At the RPBE on r2SCAN geometries level, the recoil ejection of Cl from the surface of H-passivated Si(111) (initially one H per top-layer Si) with HCl added at a coverage of 5.2 nm⁻² (1.15 nm² slab at 0 K, outermost Cl launched along the outward normal, 1 bond to substrate Si) (remark: the same calculation in r2SCAN missed its lab check on differences between elements' cohesive energies) shows a ΔE for removal of neutral Cl to infinity (all atoms frozen) of 4.21 eV.
At the RPBE on r2SCAN geometries level, the recoil ejection of Cl from the surface of chlorinated monoclinic HfO2(-111), with 2.3 terminal Cl and 6.9 bridging Cl per nm² (1.31 nm² slab at 0 K, outermost Cl launched along the outward normal, 1 bond to substrate Hf) (remark: not checked against measurements) shows a ΔE for removal of neutral Cl to infinity (all atoms frozen) of 4.73 eV.
According to r2SCAN+rVV10 on r2SCAN geometries, the recoil ejection of F from the surface of (2×1)-reconstructed Si0.5Ge0.5(100) surface with one H bonded to each dimer atom and 0.8 HF per nm² added afterward (F atom 0.76 Å below the topmost atom, with 1 F-Si bond to the surface, recoil along the outward surface normal, 1.22 nm² cell, 0 K) (remark: not checked against measurements) has a ΔE for removal of neutral F to infinity (all atoms frozen) of 6.02 eV.
At the PBEsol on r2SCAN geometries level, the recoil ejection of Cl from the surface of α-quartz SiO2(0001) with 9.7 geminal silanols per nm², then modified (OH replaced by Cl: 0.7 per nm²) (1.44 nm² slab at 0 K, outermost Cl launched along the outward normal, 1 bond to substrate Si) (remark: not checked against measurements) shows a ΔE for removal of neutral Cl to infinity (all atoms frozen) of 5.33 eV.